Q: What does rev-vdW-DF2 give for AuB₂Ti₂ (Cmmm, orthorhombic)?
A: The electronic density of states near the Fermi level (within about 0.2 eV) is 0.394 states/eV per atom.

Q: What does LDA give for CuSnTi₂ (P4/mmm, tetragonal)?
A: The electronic density of states near the Fermi level (within about 0.2 eV) is 1.014 states/eV per atom and the mean carrier speed at the Fermi energy is 2.946 10⁵ m/s.

Q: What does PBEsol+SOC give for AgNi₅ (P4/mmm, tetragonal) (at the lattice parameters of Ni₅Cu)?
A: The electronic density of states near the Fermi level (within about 0.2 eV) is 1.417 states/eV per atom, the largest local spin magnetic moment μ_spin is 0.622 Bohr magnetons and the magnitude of the largest atomic orbital magnetic moment is 0.047 Bohr magnetons.

Q: What does r²SCAN+SOC give for SbScSe (P4/nmm, tetragonal)?
A: The electronic density of states near the Fermi level (within about 0.2 eV) is 0.410 states/eV per atom.